Calculated properties

amorphous Ga-Zn oxide (Ga:Zn = 1:1), O atom (neighbours Ga at 1.84 Å (which has 4 O), Zn at 1.99 Å (5 O), Zn at 2.05 Å (4 O), Zn at 2.11 Å (4 O)), defect-free, quenched sample 7, 1 eV broadening, energy scale calibrated to ZnO's measured peak by r²SCAN with a full core hole (remark: not checked against measurements; a learned potential made the glass) → O K-edge absorption cross section at the 1st of 3 peaks 1.08 Mb, cross section at the 2nd of 3 maxima in the O K-edge NEXAFS 0.66 Mb, O K-edge XANES intensity at the top of peak 3 of 3 (as a cross section) 0.35 Mb